* H-passivated Si(001)-(2×1) with rebonded SB step edges, reaction SiCl2(g) + H* → SiHCl2* (insertion in a surface bond) at a surface Si atom that is rebonded to a step, 4.73 nm² cell: r2SCAN+rVV10 (remark: not checked against measurements) binding energy before reaction (negative if bound) -0.71 eV, energy of reaction, from isolated reactants to product -2.08 eV
* a-SiO2 surface, OH coverage 4.1 nm⁻², reaction O-H* + Si(nPr)(OMe)3 → O-Si(nPr)(OMe)2* + MeOH (first ligand exchange), 1.45 nm² cell: ωB97M-V//r2SCAN+rVV10 with a CCSD(T) cluster correction (remark: not checked against measurements; one patch of a glass that a learned potential made) binding energy before reaction (negative if bound) -1.47 eV, reaction energy from separated reactants to separated products -0.96 eV, E_rxn with the gaseous product still adsorbed, relative to the separated reactants -1.45 eV, product desorption energy 0.50 eV